Simulation summary

1. anatase-phase TiO₂ in which zirconium replaces 1 of the titanium atoms in 8 formula units, (101)-oriented single-domain P4̄2m film, biaxial misfit strain u_m = 0%, crystal axes of parent anatase, 0 K, fixed-strain boundary conditions: LDA (remark: the same calculation in r2SCAN+rVV10 missed its lab check) permittivity between fields of ±1 MV/cm (normal to the film) 56.8, polarization induced by 1 MV/cm (normal to the film, in the stiffer sense) 4.86 μC/cm², energy density stored at 1 MV/cm (normal to the film, in the stiffer sense) 2.38 J/cm³
2. hafnium disilicide (HfSi₂) [Cmcm, no. 63], randomly distributed Hf vacancies, c = 5.9/100 per lattice site, or 18% relative to Hf sites only: PBEsol shortest distance from Hf to the nearest Hf 3.33 Å, shortest distance from Hf to the nearest Si 2.58 Å, shortest distance from Si to the nearest Si 2.31 Å
3. single Mo atom on suspended single-layer GaS with one V_S in the top face, adsorption from the upper side, relaxed: r²SCAN+rVV10 (remark: this method missed its lab check) height above the sheet's mid-plane 2.74 Å
4. a-In-Ga-Zn-O (In:Ga:Zn = 2:1:3) containing an O_i defect, at a site where it rests at charge 0 as a peroxide ion, with O bonded to Ga at 1.91 Å, In at 2.38 Å, and O bonded to Zn at 2.01 Å, Zn at 2.02 Å, Zn at 2.15 Å, Fermi level at the conduction band minimum, against ½O2: HSE06 (relaxed in HSE06) (remark: a learned potential made the glass; not checked against measurements, and a related check on crystals missed; one site in one model) formation energy (charge 0) 0.95 eV
5. gas-phase reaction WCl5(NCO) → WCl5 + NCO: ωB97M(2)//PBE0-D3(BJ) (remark: not checked against measurements; spin-orbit coupling is treated only roughly) bond dissociation enthalpy at 298 K 252.1 kJ/mol
6. the gas-phase abstraction InF3 + CH3 → InF2 + CH3F: transition-state theory with Eckart tunneling on ωB97M-V//ωB97X-D3(BJ) log10 of the reaction probability per collision (100 °C, high-pressure limit) -11.8, log10 of the reaction probability per collision (200 °C, high-pressure limit) -9.9, log10 of the reaction probability per collision (300 °C, high-pressure limit) -8.6, log10 of the reaction probability per collision (400 °C, high-pressure limit) -7.7
7. freestanding (110)-oriented film of rocksalt MgO (Fm-3m, 10 cation layers thick), (2×2) surface cell of 50 Å², 3 H₂O adsorbed per side: r²SCAN on r²SCAN+rVV10 geometries (remark: not checked against measurements; sensitive to the arrangement of H) magnitude of the difference between its faces' vacuum levels 0.14 eV
8. chlorine interstitial (Cl_i) in amorphous In-Zn oxide with In:Zn = 1:3, charge -1, as a chloride ion, with Cl bonded to Zn at 2.42 Å, Zn at 2.48 Å, Zn at 2.49 Å, Zn at 2.65 Å: r²SCAN (remark: a learned potential made the glass) highest harmonic wavenumber of the defect's atoms, with the host held 243 cm-1, Bader charge of that Cl -0.68 e
9. Ge(100)-(2×1):OH,H with one OH and one H per dimer and the OH groups aligned along one side of the row, reaction O-H* + Hf(NMe2)4 → O-Hf(NMe2)3* + HNMe2 (first ligand exchange), lateral cell area of 1.28 nm²: HSE06-D3(BJ)//r²SCAN+rVV10 (remark: r2SCAN+rVV10 missed its lab check on barriers; no saddle was found; the barrier from the intact adsorbed state is unknown) overall barrier (largest rise from any state to a later one, desorption included) 1.12 eV
10. bond breaking in a free NBr molecule to give neutral N and Br atoms: r²SCAN-D4//ωB97X-D3(BJ) (remark: not checked against measurements) bond dissociation energy at 0 K 2.42 eV
11. the gas-phase dissociative ionization e⁻ + BMe3(PH3) → BMe3⁺ + PH3 + 2 e⁻: ωB97M-V//ωB97X-D3(BJ) (remark: not checked against measurements) thermochemical threshold energy at 0 K 9.77 eV
12. monoclinic zirconia, (V_O–Ge_Zr) defect complex, ground-state configuration in each charge state: r²SCAN (remark: its two charges lie on unlike sites or axes; not checked against measurements) transition level above valence band (+2/0) 2.33 eV, pressure coefficient of the transition level's height above the valence band (+2/0) 20 meV/GPa, pressure coefficient of the transition level's depth below the conduction band (+2/0) -19 meV/GPa
13. an adlayer of atomic N on Si-terminated ZrSi2(021) (axes c < a < b), 0.92 nm² cell: harmonic free energies on optB88-vdW//rev-vdW-DF2 (remark: not checked against measurements; rough, and ignores reactions; a lower bound, as no denser layer was counted) equilibrium coverage (200 °C, under 10 Pa of N2) 18.6 per nm², equilibrium coverage (300 °C, under 10 Pa of N2) 18.6 per nm², equilibrium coverage (400 °C, under 10 Pa of N2) 18.6 per nm²
14. low-density a-InGaZnO₄ model with ρ = 4.75 g·cm⁻³, O atom (neighbours Ga at 1.86 Å (which has 4 O), Ga at 1.86 Å (4 O), Zn at 2.03 Å (4 O)), melt-quench model no. 3, without defects: r²SCAN ΔSCF (remark: not checked against measurements; a learned potential made the glass) core-level O 1s binding-energy shift (relative to its element's mean in the defect-free film) 0.20 eV
15. wurtzite CoO(0001) with 5.7 bridging OH per nm² (a model of native cobalt oxide), inhibitor layer of acetic acid (bound by AcOH + OH* → C2H3O2* + H2O), 1.40 nm² slab cell, inhibitor loading 0.7 molecules/nm²: r²SCAN+rVV10 mean length of the O-Co bonds to the surface 1.98 Å, mean Bader charge of a molecule's largest adsorbed fragment -0.74 e, change in the cell's dipole moment from the uninhibited surface (positive if its positive end points outward) 0.07 e Å
16. Mo(NMe2)4 adsorbed on TiN(111), with a full layer of O in the places of the next N, and H on one O in three, molecularly adsorbed at 1.08 per nm²: r²SCAN+rVV10 (remark: an idealized termination; at best metastable, as a reacted form is lower in r2SCAN+rVV10) shortest hydrogen bond (O-H···N, from the surface's H to the acceptor) 1.73 Å, largest change in Mo-N bond length on adsorption 0.051 Å, largest change in C-N bond length on adsorption 0.017 Å
17. gas-phase dissociative ionization e⁻ + AlMe(SMe) → AlMe + SMe⁺ + 2 e⁻: B2GP-PLYP-D3(BJ)//ωB97X-D3(BJ) (remark: not checked against measurements) thermochemical threshold energy at 0 K 11.48 eV
18. the gas-phase dissociative ionization e⁻ + SiBr → Si + Br⁺ + 2 e⁻: CCSD(T)//ωB97X-D3(BJ) (remark: not checked against measurements) thermochemical threshold energy at 0 K 15.34 eV
19. bare Ru(0001) surface, band of the C-H stretch of CH bonded to two C and Ru (the lower in wavenumber of 2 such; 2 modes per cell) at the reacting site after the step aniline → NHPh* + H* (aniline dissociates at a bond to H), A_cell = 1.0 nm²: rev-vdW-DF2 (remark: the product may have lower forms) mean length of the stretching bonds 1.101 Å
20. an SnS-type monolayer of GeS in its polar form, doped by two symmetric gates, carriers at 300 K, atoms held fixed: LDA (remark: not checked against measurements; rough if the carriers fill a light pocket) Fermi level minus the valence band maximum with 10×10¹³ holes per cm² -444 meV, Fermi level minus the valence band maximum with 3×10¹³ holes per cm² -160 meV, Fermi level minus the valence band maximum with 1×10¹³ holes per cm² -54 meV, Fermi level minus the conduction band minimum with 1×10¹³ electrons per cm² 73 meV, Fermi level minus the conduction band minimum with 3×10¹³ electrons per cm² 92 meV
21. aluminum nitride (AlN), Cᵢ, charge -2, Cs symmetry, local vibrational mode: the 2nd highest of 2: r²SCAN (remark: may lie within the host's longitudinal optical band) share of the mode's kinetic energy (on the defect's C) 0.34, share of the mode's kinetic energy (on an N 1.53 Å from the defect's C) 0.31, share of the mode's kinetic energy (on an Al 1.80 Å from the defect's C) 0.10, share of the mode's kinetic energy (on a nearby Al) 0.06, angle of the motion from the c axis (for the defect's C) 61 degrees
22. Al4 Ca1 [I4/mmm, no. 139], DFT-r2SCAN optimised crystal structure: PBEsol ballistic conductance per area (across the (001) plane) 0.279 ×10¹⁵ S/m², ballistic conductance per area (across the (100) plane) 0.478 ×10¹⁵ S/m², ballistic conductance per area (across the (110) plane) 0.483 ×10¹⁵ S/m², ballistic conductance per area (across the (101) plane) 0.457 ×10¹⁵ S/m², ballistic conductance per area (across the (111) plane) 0.472 ×10¹⁵ S/m²
23. native oxide of molybdenum, modeled as amorphous MoO₃ with 4.1 OH per nm², reaction Ru(EtCp)(NC4H4) → C11H12NRu* + H* (by C-H scission; Ru(EtCp)(NC4H4) = (ethylcyclopentadienyl)(pyrrolyl)ruthenium), 1.46 nm² surface unit cell, gas-phase pressure of 10 Pa: transition-state theory on optB88-vdW//r²SCAN+rVV10 (remark: r2SCAN+rVV10 missed its lab check on sticking probabilities; an upper limit; from a constrained structure, not a true saddle; its electronic state is in doubt; one patch of a glass that a learned potential made; with estimated vibrations) log10 of the rate constant of the reaction from the adsorbed state in s⁻¹ (250 °C) -12.4
24. gaseous Mo(NtBu)H, name: (tert-butylimido)hydridomolybdenum: PBE0-D3(BJ)//ωB97X-D3(BJ) (remark: not checked against measurements; a ground state's spin is unsure) adiabatic electron affinity 0.64 eV, anion vertical detachment energy 0.66 eV